First-principles data

Within r²SCAN+rVV10, La$_{4}$Sb$_{2}$N$_{2}$S (#12) is found to have a stiffness matrix element C$_{44}$ of 44.3 GPa, a stiffness matrix element C$_{55}$ of 13.6 GPa, a stiffness matrix element C$_{66}$ of 42.4 GPa, a stiffness matrix element C$_{15}$ of 17.2 GPa, a stiffness matrix element C$_{25}$ of 1.3 GPa and a stiffness matrix element C$_{35}$ of 3.1 GPa.
Within r²SCAN+rVV10, Cs$_{4}$OsH$_{6}$ (#229) is found to have an electric field gradient V$_{zz}$ at Cs of -32.8 ×10²¹ V/m², a η$_{Q}$(Cs) of 0.01, an absolute value of the nuclear quadrupole coupling constant of cesium of 2.72 MHz, a highest Cs NQR frequency of 0.583 MHz, an electric field gradient V$_{zz}$ at H of 0.98 ×10²¹ V/m² and a η$_{Q}$(H) of 0.04.
Within r²SCAN+SOC, GaPaMoO$_{6}$ (#102) is found to have a valence-band spin-splitting energy of 16 meV, a linear-in-k valence-band spin-splitting parameter of 0.15 eV Å and a magnitude of the conduction-band spin splitting of 0.00 meV.
CrPd$_{5}$S (#123) was studied in r²SCAN, where its average Bader volume of Cr equals 11.0 Å3, its average Bader volume of Pd equals 16.3 Å3 and its average Bader volume of S equals 13.8 Å3.
Sc$_{11}$Ir$_{4}$Al$_{9}$ (#65) was studied in r²SCAN, where its σ$_{abs}$/V for a small spherical nanoparticle in water at λ = 400–700 nm equals 16 μm²/μm³ and its σ$_{abs}$/V for a small spherical nanoparticle in water at λ = 700–1350 nm equals 5.4 μm²/μm³.
Within r²SCAN+rVV10, NbNi2Te3 (P21/m) is found to have an average Bader volume of Ni of 12.9 Å3, an average Bader volume of Nb of 14.4 Å3 and an average Bader volume of Te of 32.2 Å3.
Within r²SCAN shifted to the HSE06 gap, K2U3N6 (C2/m) is found to have a calculated absorption onset energy minus bandgap of 0.08 eV, an E$_{onset}$ (direct absorption, α = 10/μm) of 2.68 eV, an α$_{dir}$(589 nm) of 0.00 per μm and an ideal solar cell efficiency η (thickness L = 0.5 μm, direct absorption) of 7.7 %.
CaNb$_{2}$Ga$_{4}$ (#139) was studied in r²SCAN, where its mean interband ε″ (800–2500 nm) equals 30.
K3CuCd2F9 (C2/m) was studied in r²SCAN shifted to the HSE06 gap, where its static index of refraction (electronic only) equals 1.46, its high-frequency dielectric constant equals 2.12, its real refractive index (589 nm) equals 1.47, its double refraction at long wavelengths equals 0.009, its birefringence at 589 nm equals 0.009 and its Abbe no. equals 80.
Ba2PdSn3 (Fmmm) was studied in r²SCAN, where its Ba 5d projected DOS at the Fermi level (states/eV per Ba atom) equals 0.49, its Pd 4d projected DOS at the Fermi level (states/eV per Pd atom) equals 0.34, its Sn 5s projected DOS at the Fermi level (states/eV per Sn atom) equals 0.019 and its Sn 5p projected DOS at the Fermi level (states/eV per Sn atom) equals 0.57.
Y$_{3}$RuIr$_{2}$ (#164) was studied in r²SCAN, where its mean interband ε″ (800–2500 nm) equals 36.
Within r²SCAN+rVV10, K$_{2}$PdWS$_{4}$ (#70) is found to have an average volume per atom of 25 Å³ per atom.
La$_{4}$Ti$_{3}$O$_{8}$S$_{4}$ (#5) was studied in r²SCAN shifted to the HSE06 gap, where its calculated absorption onset energy minus bandgap equals 0.57 eV, its E$_{onset}$ (direct absorption, α = 10/μm) equals 3.61 eV, its α$_{dir}$(589 nm) equals 0.00 per μm and its ideal solar cell efficiency η (thickness L = 0.5 μm, direct absorption) equals 7.6 %.
BaLaCuS$_{3}$ (#62) was studied in r²SCAN, where its mean atoms-in-molecules (AIM) charge on Ba equals 1.45 e, its mean atoms-in-molecules (AIM) charge on La equals 1.92 e, its mean atoms-in-molecules (AIM) charge on Cu equals 0.43 e and its mean atoms-in-molecules (AIM) charge on S equals -1.27 e.
Y$_{2}$CuP (#38) was studied in r²SCAN, where its reflectance dip wavelength equals 500 nm and its dip reflectance equals 33 %.
Within r²SCAN, LiRuIn$_{2}$ (#225) is found to have a bulk modulus B$_{0}$ of 107 GPa.